Computed values

Q: What does DFT-r2SCAN give for Fe8Co2Ni5Pt [Fmm2] (near configuration)?
A: The shortest distance between the two Pt atoms is 2.714 Å.

Task: estimate the DFT-r2SCAN result for Nb6PtB7 [P1] (close pair).
Answer: shortest distance between the two Pt atoms 2.999 Å

Task: estimate the DFT-r2SCAN result for Pd7PtGe4Si4 [Cm] (far pair).
Answer: shortest distance between the two Pt atoms 4.090 Å

Task: estimate the DFT-r2SCAN result for Ni8PtSi3 [P1] (near configuration).
Answer: shortest distance between the two Pt atoms 2.681 Å